Simulation summary

Sr3BN3 in P4/mmm / DFT (PBEsol) / elastic modulus C33: 136.2 GPa / elastic modulus C44: 3.32 GPa / isotropic Poisson ratio (VRH): 0.377
delafossite PdCoO2 in R-3m, +0.8% biaxial strain in the (10-10) plane / HSE06 hybrid DFT / DOS near EF (about ±0.2 eV): 0.079 states/eV per atom / energy difference ΔE with respect to the unstrained lattice: 2.207 meV atom⁻¹ / mean in-plane stress (negative in compression): 4.310 GPa
B1 MgSe / r2SCAN meta-GGA (remark: without LO-TO splitting) / maximum zone-center phonon frequency (no LO-TO splitting): 183 cm^-1
BaZnH2O2At2 in Cm / DFT (PBEsol) / atomic volume: 23.1 Å3/atom
ordered ZnSe0.5Te0.5 in I-42d / r2SCAN+D3(BJ)+SOC / orientationally averaged effective hole mass (harmonic average): 0.260 m_e
TiCr3N4 in Pm-3m / HSE06 hybrid DFT (remark: not the ground state) / calculated band-gap energy: 0.00 eV
Cd3Zn4S6Se in R3m / r2SCAN meta-GGA / enthalpy of formation: -0.87 eV/atom
Ba2Zn3Al in Cm / DFT (PBEsol) / enthalpy of formation: -0.18 eV/atom
3R-MoSe2 / AK13 / calculated Eg (direct): 1.549 eV [observed: MoSe2 (P63/mmc): smallest direct gap 1.57 eV (300 K, A exciton transition energy, exciton binding not added)]
In3Se2S2 in C2/m, -3% biaxial strain in the (001) plane / r2SCAN meta-GGA / a: 12.53 Å / b: 3.769 Å / unit-cell edge length c: 6.924 Å / ρ: 5.816 g/cc / mean nearest-neighbour (NN) spacing: 2.676 Å / minimum first-shell coordination distance d_min of In: 2.675 Å
MgLaCu2 in Fm-3m, +2.4% biaxial strain in the (111) plane / r2SCAN+SOC / DOS near EF (about ±0.2 eV): 0.718 states/eV per atom / Fermi-surface average of vF: 4.253 10⁵ m/s / mean in-plane stress (negative in compression): 1.502 GPa
zinc-blende GaN in F-43m, +2.4% biaxial strain in the (110) plane, other dimensions held / DFT (PBEsol) / energy difference ΔE with respect to the unstrained lattice: 17.65 meV atom⁻¹ / mean in-plane stress (negative in compression): 10.01 GPa
Cd2Mg5O7 in R3m / vdW-DF-cx (remark: doubtful: it includes the strain energy of another functional's geometry) / enthalpy of formation: -2.26 eV/atom
tetragonal Fe2B in I4/mcm / HSEsol / magnetization M: 1.72 μB per atom [observed: saturation moment per atom 1.28 μB (Al2Cu type, bulk magnetic measurements)]
Sb2CrO2Te3 in I4/mmm / SevenNet-0 (machine-learned potential) (remark: without LO-TO splitting) / maximum zone-center phonon frequency (no LO-TO splitting): 307 cm^-1
HgAl2SeTe3 in P1 / r2SCAN meta-GGA (remark: without LO-TO splitting) / maximum zone-center phonon frequency (no LO-TO splitting): 349 cm^-1
Y6InBiC2 in Fm-3m / SCAN / enthalpy of formation: -0.77 eV/atom
Ni5Al3 in Cmmm, +2% biaxial strain in the (100) plane / HSE06 hybrid DFT / DOS near EF (about ±0.2 eV): 0.358 states/eV per atom / energy difference ΔE with respect to the unstrained lattice: 5.541 meV atom⁻¹ / mean in-plane stress (negative in compression): 3.681 GPa
Ba2RuInO6 in Fm-3m, +1.5% biaxial strain in the (111) plane, other dimensions held / AM05 (remark: not the ground state) / magnetization M: 0.30 μB per atom
NbPt2 in Immm / PET-MAD-S 1.6 (machine-learned potential) (remark: without LO-TO splitting) / maximum zone-center phonon frequency (no LO-TO splitting): 188 cm^-1
Sr4SbPBr2 in I-4m2 / r2SCAN meta-GGA / orientationally averaged effective hole mass (harmonic average): 0.633 m_e / ω_max(Γ) of the simulation cell: 254.6 cm^-1 / energy of mixing ΔE_mix (reference states: Sr2SbBr and Sr2PBr, both in space group I41/amd): 12.91 meV atom⁻¹
Al3GaP2N2 in I4/mmm / RPA@r2SCAN / enthalpy of formation: -0.16 eV/atom
BaPbSe3 in C2/m / PET-MAD-S 1.6 (machine-learned potential) / enthalpy of formation: -1.06 eV/atom
Li9BiSb2 in Immm / DFT-LDA / longitudinal wave velocity of the polycrystalline aggregate: 4.158 km/s / transverse acoustic velocity vT in polycrystalline form: 2.578 km/s / Debye temperature (elastic): 330.5 K
BaSe2Te in Cc / r2SCAN meta-GGA (remark: doubtful: it relaxed to a cell whose proportions differ from the given one's by over 8%) / bulk modulus K: 19 GPa
Co2AsPO8 in P-1 / DFT-LDA / atomic volume: 9.6 Å3/atom
NaIn3P2Se2 in P-4m2 / r2SCAN meta-GGA / conduction-band effective mass: 0.13 m_e
Y2CN2O2 in P-3m1, +4.5% shear strain between [11-20] and [1-100] / HSE06+BSE / ground-state direct-exciton binding energy: 0.680 eV / n at 589 nm including e–h interaction: 2.044
AuAsS2 in P-1 / OFR2 / conduction-band effective mass: 0.40 m_e
Mg2Zr2Ag in I4/mmm / DFT (PBEsol) / atomic volume: 20.5 Å3/atom
Y4HfZrN6 in C2/m, -3.6% biaxial strain in the (001) plane / HSE06 hybrid DFT / DOS near EF (about ±0.4 eV): 0.155 states/eV per atom / energy difference ΔE with respect to the unstrained lattice: 52.69 meV atom⁻¹ / mean in-plane stress (negative in compression): -18.48 GPa
Au2TiF6 in P-31m, on the lattice of Ag2TiF6 / PET-MAD-S 1.6+D3(BJ) (machine-learned potential) / lowest q = 0 optical phonon frequency ν_opt (minus sign if imaginary): -67.97 cm^-1